| Formula | Symmetry | Case | Method | Result |
|---|---|---|---|---|
| In6P3As2Sb | P-4m2, #115 | [100]–[001] shear strain: +3% | GFN1-xTB (tight binding) | ΔE vs. the undeformed cell -1.479 meV atom⁻¹; shear stress σs 0.308 GPa |
| SrScB4C4 | P4/m | -1% uniaxial strain along [110] | PET-OMat-S (machine-learned potential) | ΔE vs. the undeformed cell 1.474 meV atom⁻¹; σ (uniaxial, tension positive) -4.453 GPa |
| PbZr3O4F6 | Fm-3m | +0.75% biaxial strain in the (001) plane | CHGNet 0.3.0 (machine-learned potential) | ΔE vs. the undeformed cell 0.731 meV atom⁻¹; mean in-plane normal stress in the tension-positive convention 1.260 GPa |
| Sn4Pb2Se3Te3 | P2/m, #10 | (001)-plane biaxial strain: -3.6% | LDA | ΔE vs. the undeformed cell 18.06 meV atom⁻¹; mean in-plane normal stress in the tension-positive convention -2.570 GPa |
| Ga2InSb3 | Imm2, #44 | (001)-plane biaxial strain: +2%, cell clamped out of plane | PBEsol | ΔE vs. the undeformed cell 7.483 meV atom⁻¹; mean in-plane normal stress in the tension-positive convention 1.959 GPa |
| Pt5La | P6/mmm, #191 | (0001)-plane biaxial strain: +3%, cell clamped out of plane | SevenNet-l3i5 (machine-learned potential) | ΔE vs. the undeformed cell 36.13 meV atom⁻¹; mean in-plane normal stress in the tension-positive convention 9.401 GPa |
| Sc2GeSiO7 | Cm | +3% biaxial strain in the (001) plane | PBEsol | ΔE vs. the undeformed cell 12.00 meV atom⁻¹; mean in-plane normal stress in the tension-positive convention 5.570 GPa |
| B2NP | P3m1 | +1% uniaxial strain along [1-100], other dimensions held | BLYP | ΔE vs. the undeformed cell 0.981 meV atom⁻¹; σ (uniaxial, tension positive) 3.676 GPa |